La4Pt in P2/m by HSE06 => volume 36.8 Å³/atom
Al6 Ca1 Cu1 in P4/mmm by vdW-DF-cx => volume 18.8 Å³/atom
Al1 N5 Sc2 Y2 in R3m, +2% uniaxial strain along [1-100] by r²SCAN => volume 12.2 Å³/atom
C4 Ti1 W3 in Cmm2 by PBEsol => volume 10.3 Å³/atom
Cs1 Rb1 Sc2 Te4 in P-6m2 by r²SCAN => volume 35.2 Å³/atom
As1 Ca4 Cl1 Te2 in I4/mmm by PBEsol => volume 28.9 Å³/atom
Al1 Sr2 Zn2 in Immm by HSE06 => volume 27.2 Å³/atom
Ta3 W2 Zr1 in P4/mmm, +1% uniaxial strain along [001] by PET-OMAD-S (machine-learned potential) => volume 17.7 Å³/atom